Calculated properties

Pb3 Sb8 (space group #166) by r2SCAN+rVV10 → compression modulus 40 GPa
Co2 Ni1 V1 (space group #166) by PBEsol → compression modulus 248 GPa
Hf3GeO8 (space group I-42m) by r2SCAN → compression modulus 229 GPa
Co1 Pt2 Ti1 (space group #123) by r2SCAN → compression modulus 228 GPa
Ge1 Mg1 Na2 Te4 (space group #121) by r2SCAN+rVV10 → compression modulus 25 GPa
Sr2Ga3Si (space group P-6m2) by r2SCAN → compression modulus 52 GPa
As3 Ba5 O13 (space group #176) by r2SCAN → compression modulus 63 GPa
Cl1 S1 Ti1 (space group #59) by r2SCAN+D4 → compression modulus 28 GPa
Mo1 Zn3 (space group #221) by r2SCAN → compression modulus 154 GPa
Fe3 Zn10 (space group #42) by r2SCAN → compression modulus 105 GPa
Cu3 Mg1 O14 V4 (space group #1) by r2SCAN+U+rVV10 → compression modulus 65 GPa
Ag2 Cu1 Fe1 O4 (space group #10) by r2SCAN+U → compression modulus 149 GPa